Q: What does HSE06 give for tetragonal Sc4Zr (I4/m, no. 87)?
A: The calculated band gap is 0.00 eV.

Q: What does rVV10 give for monoclinic In2Ga2SSe3 (Pm, no. 6) (-2% biaxial strain parallel to (001))?
A: The calculated band gap is 0.55 eV.

Q: What does PBEsol give for V4Ni (C2/m) (+1.5% biaxial strain in the (001) plane)?
A: The calculated band gap is 0.00 eV.

Q: What does HSE06 give for tetragonal Mg6InSn (P4/mmm, no. 123)?
A: The calculated band gap is 0.00 eV.

Q: What does OFR2 give for Hf4AuC2P (P-6m2)?
A: The calculated band gap is 0.00 eV.

Q: What does vdW-DF2 give for Al2NP (Pmn21) (+3% biaxial strain in the (001) plane, other dimensions held)?
A: The calculated band gap is 0.47 eV.

Q: What does HISS give for tetragonal Cd4HgS4Te (I-4m2, no. 119)?
A: The calculated band gap is 1.42 eV.

Q: What does SCAN+rVV10 give for cubic Fr3CsAt4 (Im-3m, no. 229)?
A: The calculated band gap is 3.26 eV.